Q: What does DFT-HSE06 give for interstitial O in amorphous Ga-Zn oxide (Ga:Zn = 1:2) (at a site where it rests at charge 0 as a peroxide ion, with O bonded to Ga at 1.94 Å, Ga at 1.94 Å, and O bonded to Zn at 2.05 Å, Zn at 2.06 Å, Fermi level at the conduction band minimum, against ½O2) (remark: a learned potential made the glass; not checked against measurements, and a related check on crystals missed; a single hole may be bound too weakly; one site in one model)?
A: The formation energy in charge state -1 is -0.27 eV.

Task: estimate the RPBE//rev-vdW-DF2 result for Ru(cyclo[CH2CHCHCHCHCH]) adsorbed on Ru/Si-terminated CsCl-type RuSi(110) precovered with 14.4 Si per nm² (0.97 nm² cell) (remark: the same calculation in rev-vdW-DF2 missed its lab check on clean surfaces).
Answer: formation energy relative to Ru(s), CH4(g) and H2(g) 6.65 eV and ΔΔE_ads vs. clean surface (positive = weaker binding) -1.02 eV